DFT (LDA) gives Co2HfGa (space group P4/mmm) (remark: doubtful: it includes the strain energy of another functional's geometry) an enthalpy of mixing ΔH_mix from the Pm-3m end members CoGa and CoHf of -90.03 meV/atom.